Q: What does rev-vdW-DF2 give for the dissociation of cyclo[CH2CH2CH2CH2CH2CH2CH2CH]* into cyclo[CH2CH2CH2CH2CH2CH2CHCH]* and H* on the Si-terminated IrSi(011) surface (axes b < a < c) (remark: this method missed its lab check)?
A: The activation barrier from the adsorbed reactant is 0.96 eV.

Task: estimate the r2SCAN+rVV10//rev-vdW-DF2 result for the surface reaction Ru(CH3C(O)CHC(CH2)O)_ads → Ru_ads + CH3C(O)CHC(CH2)O_ads on Ru(0001) (remark: the same calculation in rev-vdW-DF2 missed its lab check).
Answer: activation barrier from the adsorbed reactant 0.51 eV

Task: estimate the RPBE//rev-vdW-DF2 result for Ti–ligand bond scission in Ti(CH3C(CH3)O)* forming Ti* and CH3C(CH3)O* on Al3Ti(110) with Al termination.
Answer: activation barrier from the adsorbed reactant 1.55 eV

Q: What does rev-vdW-DF2 give for the decomposition of surface-bound CH3OH to surface-bound CH2OH and hydrogen adatom on Co(0001) (remark: this method missed its lab check)?
A: The activation barrier from the adsorbed reactant is 0.86 eV and the energy of the transition state relative to the gas-phase reactant is 0.29 eV.